Simulation summary

With rSCAN, we obtain for Y3CCl5 (space group P-62m) (remark: doubtful) a mh* (harmonic average over directions) of 0.440 m_e.

With GGA-PBEsol, we obtain for InAlO₃ (space group R3c) a mh* (harmonic average over directions) of 2.679 m_e.

With PBE+D3, we obtain for InAl₂GaO₆ (space group R3) (+3% biaxial strain in the (0001) plane, other dimensions held) (remark: doubtful) a mh* (harmonic average over directions) of 1.820 m_e.

With PBE+D3, we obtain for Al₄PSb₃ (space group Pmm2) a mh* (harmonic average over directions) of 0.333 m_e.

Calculations on Ga₃AlAs₄ (space group P3m1) with LDA yield a mh* (harmonic average over directions) of 0.108 m_e.

With rVV10, we obtain for Mg₄HfSnO₈ (space group C2/m) (remark: doubtful) a mh* (harmonic average over directions) of 2.082 m_e.

With LDA, we obtain for SnPtS₄ (space group P2/m) a mh* (harmonic average over directions) of 0.459 m_e.

With GGA-PBE, we obtain for SnHfSiO6 (space group P2) (on the lattice of SnGeSiO6) (remark: doubtful) a mh* (harmonic average over directions) of 2.041 m_e.